Simulation summary

Formula & Space group & System & Theory & Anisotropic Eliashberg T$_c$ (r2SCAN, with any spin-orbit correction) [K] \\
\hline
tetragonal La$_2$MgIn$_8$ & P4/mmm & - & anisotropic Eliashberg theory in r2SCAN & 1.4 \\
Ti6CO2 & P-31m & - & anisotropic Eliashberg theory in r2SCAN & 15.1 \\
tetragonal MgAgIn$_{14}$ & P4/mmm & - & anisotropic Eliashberg theory in r2SCAN & 3.5 \\
orthorhombic Sc$_4$CO & Imma & - & anisotropic Eliashberg theory in r2SCAN & 0.1 \\
LiMgGe & F-43m & spin-orbit: if heavy & anisotropic Eliashberg theory in r2SCAN & 0.9 \\
tetragonal LaRh$_3$P & P4mm & spin-orbit: if heavy & anisotropic Eliashberg theory in r2SCAN & 0.4 \\
tetragonal NbZn$_2$Ga & P4/mmm & - & anisotropic Eliashberg theory in r2SCAN & 0.0 \\
orthorhombic Sc$_4$Se$_3$S & Cmmm & - & anisotropic Eliashberg theory in r2SCAN & 2.2 \\
tetragonal LaAgIn$_5$ & P4/mmm & - & anisotropic Eliashberg theory in r2SCAN & 1.2 \\
T2-phase Nb$_5$GeB$_2$ & - & spin-orbit: if heavy & anisotropic Eliashberg theory in r2SCAN & 0.0 \\
orthorhombic Sc$_5$Si$_6$ & Cmmm & - & anisotropic Eliashberg theory in r2SCAN & 0.0 \\
tetragonal BaCoRuP$_2$ & I$\bar{4}$m2 & - & anisotropic Eliashberg theory in r2SCAN & 0.0 \\